Computed values

| Crystal | Symmetry | System | Method | Remark | Result |
|---|---|---|---|---|---|
| Zr at the Σ5 (001) twist grain boundary in fcc Cu | - | one solute atom per 0.64 nm² | r²SCAN | only its sign was checked against measurements | free-surface minus interface segregation energy per solute atom (Rice-Wang, negative = embrittling), with the most stable site on either fracture surface 0.48 eV; change in work of separation per unit area (solute at its most stable site on either fracture surface) 0.12 J m-2 |
| F-precovered Mo(321) (10.8 × 10¹⁴ F cm⁻²): H2* → 2 H* | - | slab cell with a surface area of 1.11 nm² | optB88-vdW//rev-vdW-DF2 | not checked against measurements | reaction energy relative to isolated adsorbed species, without coadsorbate interactions -0.31 eV |
| β-Si3N4(0001) with 6.0 NH2 and 6.0 NH per nm² | - | band of the N-H stretch of hydrogen-bonded NH bonded to two Si (the higher in wavenumber of 2 such; one mode per cell) at the reacting site after the step N-H* + SiMe3Cl → N-SiMe2Cl* + CH4, 1.5 nm² cell | GGA-PBEsol | such values missed their lab check in r2SCAN+rVV10; the product may have lower forms | harmonic vibrational frequency 3093 cm⁻¹ |
| wurtzite-type Al0.75Sc0.25N containing Si at 6.25% of cation sites and charge-balancing cation vacancies at 2.08% of cation sites | - | zero external stress, single Al32Sc12Si3N48 SQS cell, concerted ferroelectric switching via layered hexagonal geometry | LDA | the same calculation in r2SCAN+rVV10 missed its lab check; real films switch at far lower fields | homogeneous-switching coercive field from the path's steepest slope, forward 14.7 MV/cm; homogeneous-switching coercive field from the path's steepest slope, backward 15.9 MV/cm |
| monoclinic InGaZnO4 | P2/m | substitutional Ag impurity at the Ga site (Ag_Ga), ordered cation arrangement, most stable geometry at each charge q | HSE06 | the supercell may bias an open shell's anisotropy; not checked against measurements | (0/-1) charge transition level above the VBM at -1.5% hydrostatic volume change 1.576 eV; (0/-1) charge transition level above the VBM at +1.5% hydrostatic volume change 1.506 eV; (0/-1) charge transition level above the VBM at -2% biaxial strain in the (001) plane 1.592 eV; (0/-1) charge transition level above the VBM at +2% biaxial strain in the (001) plane 1.478 eV; defect level E(0/-1) − E_v, uniaxially stressed along [100] to -1% strain 1.533 eV; defect level E(0/-1) − E_v, uniaxially stressed along [100] to +1% strain 1.553 eV |
| amorphous SiO2 film surface with an areal OH density of 4.1/nm² | - | reaction [C5H13O2Si]* + Ru(PhEt)(Et-chd) → [C5H13O2Si]Ru(PhEt)* + Et-chd (Ru(PhEt)(Et-chd) = (1-ethyl-1,4-cyclohexadiene)(ethylbenzene)ruthenium) at a full inhibitor layer of trimethoxy(propyl)silane (bound by Si(nPr)(OMe)3 + H* → SiC5H13O2* + CH4O; 2.8 per nm²), less one molecule per cell,, 10 Pa gas pressure, 1.45 nm² cell | transition-state theory on r2SCAN+rVV10 | not checked against measurements; from a constrained structure, not a true saddle; one patch of a glass that a learned potential made; the constraint may raise the top; the products lie above the transition state; the separated products may be too high; the slab has a lower form; with estimated vibrations | lg(r_net / s⁻¹) per site, competing pathways excluded, T = 150 °C -28.4; lg(r_net / s⁻¹) per site, competing pathways excluded, T = 250 °C -23.4; lg(r_net / s⁻¹) per site, competing pathways excluded, T = 350 °C -20.0 |
| 4H-SiC | P63mc | Si on C's site, on the quasi-cubic site of C, net spin 1 μB at charge +1 and 0 μB at charge 0 | HSE06 | such energies were too low in their lab check | E_em^vert (e⁻ capture, initial q = +1) 2.47 eV; Franck-Condon photoionization energy for hole release from charge +1 0.67 eV |
| a free-standing (010) film of 6 cation layers cut from monoclinic (P21/c) ZrO2 | - | with 1 H2O taken up on each face per 27 Å² cell | r2SCAN on r2SCAN+rVV10 geometries | not checked against measurements | relative energy (references: bulk monoclinic P21/c and free H2O, 0 K) 173.4 meV per cation |